DFT results

When H atom adsorption on the (111) surface of Al (Fm-3m) (unreconstructed, with the B step (close-packed, with a triangular microfacet), on the vicinal (332) surface with terraces 13.1 Å wide, one H per 8.5 Å of step, with H at the step, bonded to 2 Al of the step's edge) is calculated with PBEsol (remark: converged only to about 0.04 eV), the change in the work function from the clean surface's is -0.01 eV.
When adsorbed atomic Br on the (110) surface of Mo (Im-3m) (unreconstructed, with the step along [1-11], on the vicinal (5 4 -1) surface with terraces 11.5 Å wide, one Br per 8.1 Å of step, with Br in the terrace's middle, bonded to 3 Mo of the terrace) is calculated with PBEsol (remark: converged only to about 0.04 eV), the change in the work function from the clean surface's is -0.15 eV.
We ran PBEsol on a foreign Pd atom on the (111) crystal face of Cu (Fm-3m) (unreconstructed, with the A step (close-packed, with a square microfacet), on the vicinal (557) surface with terraces 12.4 Å wide, one Pd per 7.6 Å of step, with Pd attached to the step as an adatom) (remark: converged only to about 0.04 eV) and found that its change in the work function from the clean surface's is 0.00 eV.